r2SCAN+U shifted to the HSE06 gap gives Ca2CoNb2O8 (C2/c, No. 15) a refractive index n (λ → ∞) of 2.10, an electronic dielectric constant of 4.43, a real refractive index (589 nm) of 2.16, a long-wavelength birefringence of 0.059, a Δn at 589 nm of 0.064 and an Abbe number (νd) of 27.
r2SCAN shifted to the HSE06 gap gives K2Ag2GeS4 (Fddd, No. 70) a refractive index n (λ → ∞) of 2.20, an electronic dielectric constant of 4.84, a real refractive index (589 nm) of 2.32, a long-wavelength birefringence of 0.040, a Δn at 589 nm of 0.074 and an Abbe number (νd) of 13.
r2SCAN+rVV10 shifted to the HSE06 gap gives C10H10N2O2S (Cc, No. 9) a refractive index n (λ → ∞) of 1.78, an electronic dielectric constant of 3.17, a real refractive index (589 nm) of 1.83, a long-wavelength birefringence of 0.188, a Δn at 589 nm of 0.217 and an Abbe number (νd) of 20.
r2SCAN+U shifted to the HSE06 gap predicts that RbLuFeO3 (Cmcm, No. 63) has a refractive index n (λ → ∞) of 1.89, an electronic dielectric constant of 3.58, a real refractive index (589 nm) of 1.96, a long-wavelength birefringence of 0.165, a Δn at 589 nm of 0.206 and a direct optical absorption onset E_onset at 1 μm⁻¹ of 2.73 eV.
r2SCAN shifted to the HSE06 gap predicts that ThH2Se (Pmmn) has a refractive index n (λ → ∞) of 2.94, an electronic dielectric constant of 8.63, a real refractive index (589 nm) of 3.19, a long-wavelength birefringence of 0.136, a Δn at 589 nm of 0.214 and a direct optical absorption onset E_onset at 1 μm⁻¹ of 2.96 eV.
r2SCAN+rVV10 shifted to the HSE06 gap predicts that MgAl2Te4 (I-4, No. 82) has a refractive index n (λ → ∞) of 2.54, an electronic dielectric constant of 6.47, a real refractive index (589 nm) of 2.74, a long-wavelength birefringence of 0.012, a Δn at 589 nm of 0.025 and an Abbe number (νd) of 10.
r2SCAN+U shifted to the HSE06 gap gives Li3Mn4O8 (C2/m, No. 12) a refractive index n (λ → ∞) of 2.13, an electronic dielectric constant of 4.54, a real refractive index (589 nm) of 2.22, a long-wavelength birefringence of 0.393, a Δn at 589 nm of 0.452 and an Abbe number (νd) of 15.
r2SCAN+rVV10 shifted to the HSE06 gap gives LiAg2AsBr6 (R3, No. 146) a refractive index n (λ → ∞) of 2.28, an electronic dielectric constant of 5.22, a real refractive index (589 nm) of 2.44, a long-wavelength birefringence of 0.016, a Δn at 589 nm of 0.030 and an Abbe number (νd) of 10.
r2SCAN+U shifted to the HSE06 gap gives Ni2Mn3Cr(PO4)6 (P1) a refractive index n (λ → ∞) of 1.95, an electronic dielectric constant of 3.82, a real refractive index (589 nm) of 2.19, a long-wavelength birefringence of 0.066, a Δn at 589 nm of 0.208 and a direct optical absorption onset E_onset at 1 μm⁻¹ of 2.16 eV.
r2SCAN shifted to the HSE06 gap+SOC gives C12H28Br12Cu6N4Pb (R-3, No. 148) a refractive index n (λ → ∞) of 1.90, an electronic dielectric constant of 3.61, a real refractive index (589 nm) of 1.96, a long-wavelength birefringence of 0.030, a Δn at 589 nm of 0.032 and an Abbe number (νd) of 18.
r2SCAN+U+rVV10 shifted to the HSE06 gap gives Be2MnBr6 (Ibam, No. 72) a refractive index n (λ → ∞) of 1.81, an electronic dielectric constant of 3.27, a real refractive index (589 nm) of 1.84, a long-wavelength birefringence of 0.026, a Δn at 589 nm of 0.026 and an Abbe number (νd) of 36.
r2SCAN+rVV10 shifted to the HSE06 gap gives Tl2TeF (C2/m) a refractive index n (λ → ∞) of 2.84, an electronic dielectric constant of 8.04, a real refractive index (589 nm) of 3.43, a long-wavelength birefringence of 0.193, a Δn at 589 nm of 0.609 and a direct optical absorption onset E_onset at 1 μm⁻¹ of 1.86 eV.
r2SCAN+U shifted to the HSE06 gap predicts that Cs3TlNi2F9 (P-3m1, No. 164) has a refractive index n (λ → ∞) of 1.79, an electronic dielectric constant of 3.21, a real refractive index (589 nm) of 1.82, a long-wavelength birefringence of 0.045, a Δn at 589 nm of 0.060 and a direct optical absorption onset E_onset at 1 μm⁻¹ of 1.34 eV.
r2SCAN+rVV10 shifted to the HSE06 gap gives RbKAgAs (Ama2, No. 40) a refractive index n (λ → ∞) of 2.56, an electronic dielectric constant of 6.54, a real refractive index (589 nm) of 3.17, a long-wavelength birefringence of 0.397, a Δn at 589 nm of 0.827 and a direct optical absorption onset E_onset at 1 μm⁻¹ of 2.19 eV.
r2SCAN shifted to the HSE06 gap gives K2NiS2 (Immm) a refractive index n (λ → ∞) of 2.12, an electronic dielectric constant of 4.49, a real refractive index (589 nm) of 2.22, a long-wavelength birefringence of 0.494, a Δn at 589 nm of 0.612 and an Abbe number (νd) of 14.
r2SCAN+rVV10 shifted to the HSE06 gap predicts that CsAgHBr3 (C2/m, No. 12) has a refractive index n (λ → ∞) of 1.81, an electronic dielectric constant of 3.28, a real refractive index (589 nm) of 1.86, a long-wavelength birefringence of 0.065, a Δn at 589 nm of 0.060 and an Abbe number (νd) of 23.
r2SCAN+rVV10 shifted to the HSE06 gap predicts that Cs2WSe4 (Pnma, No. 62) has a refractive index n (λ → ∞) of 2.32, an electronic dielectric constant of 5.40, a real refractive index (589 nm) of 2.67, a long-wavelength birefringence of 0.028, a Δn at 589 nm of 0.082 and a direct optical absorption onset E_onset at 1 μm⁻¹ of 2.39 eV.
r2SCAN+rVV10 shifted to the HSE06 gap gives C8H13NO2 (P2_1, No. 4) a refractive index n (λ → ∞) of 1.59, an electronic dielectric constant of 2.53, a real refractive index (589 nm) of 1.60, a long-wavelength birefringence of 0.135, a Δn at 589 nm of 0.143 and an Abbe number (νd) of 60.
r2SCAN shifted to the HSE06 gap gives CuHfF6 (C2/m) a refractive index n (λ → ∞) of 1.42, an electronic dielectric constant of 2.02, a real refractive index (589 nm) of 1.43, a long-wavelength birefringence of 0.017, a Δn at 589 nm of 0.019 and an Abbe number (νd) of 88.
r2SCAN shifted to the HSE06 gap predicts that NdMoBO6 (P2_1/c, No. 14) has a refractive index n (λ → ∞) of 2.01, an electronic dielectric constant of 4.03, a real refractive index (589 nm) of 2.05, a long-wavelength birefringence of 0.010, a Δn at 589 nm of 0.011 and an Abbe number (νd) of 32.
r2SCAN+rVV10 shifted to the HSE06 gap gives BiGaAl2Se6 (C2/c, No. 15) a refractive index n (λ → ∞) of 2.61, an electronic dielectric constant of 6.82, a real refractive index (589 nm) of 2.86, a long-wavelength birefringence of 0.170, a Δn at 589 nm of 0.244 and a direct optical absorption onset E_onset at 1 μm⁻¹ of 2.69 eV.
r2SCAN+U shifted to the HSE06 gap predicts that Bi2MgMnO6 (R3, No. 146) has a refractive index n (λ → ∞) of 2.47, an electronic dielectric constant of 6.10, a real refractive index (589 nm) of 2.60, a long-wavelength birefringence of 0.057, a Δn at 589 nm of 0.076 and an Abbe number (νd) of 14.
r2SCAN shifted to the HSE06 gap predicts that Cs2CaP4O12 (I-4) has a refractive index n (λ → ∞) of 1.57, an electronic dielectric constant of 2.47, a real refractive index (589 nm) of 1.58, a long-wavelength birefringence of 0.018, a Δn at 589 nm of 0.019 and an Abbe number (νd) of 77.
r2SCAN+rVV10 shifted to the HSE06 gap predicts that RbLiMnSe2 (I-4m2, No. 119) has a refractive index n (λ → ∞) of 2.14, an electronic dielectric constant of 4.57, a real refractive index (589 nm) of 2.24, a long-wavelength birefringence of 0.093, a Δn at 589 nm of 0.125 and an Abbe number (νd) of 14.